Sc2Al3Ge [R-3m]
functional: HSE06
density of states N(E) averaged over approximately E_F ± 0.2 eV: 0.251 states/eV per atom
VRH shear modulus G: 72.86 GPa
E_Hill: 174.1 GPa
elastic constant C11: 189.3 GPa
elastic constant C12: 49.52 GPa
elastic constant C13: 48.73 GPa

La2Rh3Al [R-3m]
functional: PET-OMat-S (machine-learned potential)
atomic volume: 19 A^3/atom

Sc2ZrIn [Pmmm]
functional: HSE06
calculated electronic band gap: 0.0 eV

Ta2NbVN4 [P4mm]
functional: PBEsol
remark: not the ground state; doubtful
compression modulus: 337 GPa

CaRuCoSi2 [I-4m2]
functional: LAK
density of states N(E) averaged over approximately E_F ± 0.2 eV: 0.541 states/eV per atom

Sr5MgO6 [C2/m]
functional: PBEsol
remark: doubtful
hole effective mass (harmonic mean over directions): 0.841 m₀

TiZrSn2As2 [P4mm]
functional: PBEsol
remark: without LO-TO splitting
highest-frequency Γ mode without LO–TO splitting: 240 cm⁻¹

LiBeP [R-3m]
functional: PBEsol+D3(BJ)
average electron effective mass: 0.32 m₀